DFT results

Formula  Symmetry  Theory  Incompressibility [GPa]
cubic Cl₆Cs₂Re  Fm-3m  DFT (PBE)  9